Simulation summary

Mg2SnTiO6 [P4mm] by SevenNet-l3i5 (machine-learned potential) (remark: without LO-TO splitting) → highest zone-center phonon frequency 829 cm⁻¹